Computed values

Ba4LaSe5 [I4/mmm]
functional: r2SCAN+rVV10
resistivity–mean free path product along the worst axis: 192 ×10⁻¹⁶ Ω m²

HfTi2Ga2 [P4/mbm]
functional: r²SCAN
resistivity–mean free path product along the worst axis: 30.9 ×10⁻¹⁶ Ω m²